First-principles data

According to rev-vdW-DF2, the reaction Ru(tmm)(CO)3* → Ru(CH2C(CH)CH2)(CO)3* + H* on Ru(0001) precovered with 10.1 O per nm² (1.59 nm² cell, tmm: trimethylenemethane) has a carbon-hydrogen distance in the activated complex (bond being broken) of 1.63 angstrom, a modulus of the imaginary harmonic frequency of the transition structure on a rigid slab of 825 1/cm, a total net Bader charge of the adsorbed species in the TS geometry of -0.15 e and a ZPE(TS) − ZPE(reactant state) of -0.14 eV.